PbY₂ZrO₆ (R3)
functional: HSE06
theoretical electronic band gap: 4.10 eV

Y₂TiN₂ (I4/mmm)
functional: r2SCAN
remark: the magnetic order is undecided
net magnetization: 0.04 μB/atom

Cs₂SbH (P4/nmm)
functional: r2SCAN+rVV10
density: 3.46 g/cm^3
atomization energy per atom: 2.13 eV/atom

ordered Hf₀.₅Zr₁.₅C (R3̄m)
functional: r2SCAN
density: 7.66 g/cm^3
E_hull (compound itself excluded from the hull): 6 meV per atom
atomization energy per atom: 7.19 eV/atom
density of states at the Fermi energy: 0.30 per eV per atom